formula, space group, theory, result
BaPd12Ge6, R-3m, r2SCAN, Ge 4p orbital occupancy per atom 2.8; band center ε_4p − EF of occupied Ge states -4.08 eV
BaScBi₂, C2/m, r2SCAN+rVV10, unscreened free-carrier plasma energy ħω_p 2.78 eV; lowest bare plasma energy over all polarisations 0.79 eV; energy of the lowest plasmon mode 10.40 eV; αs (opaque sample) 59 %; visible light transmittance of a 10 nm film 34 %; hyperbolic window width 0.71 eV